According to rMS-RPBEl, tetragonal Ca₄Ir₂InGaN₂ in I4/mmm (remark: doubtful: the cell and its end members may not have kept one structure) has an energy of mixing from Ca2IrInN and Ca2IrGaN in the P4/mmm structure of 2.536 meV/atom.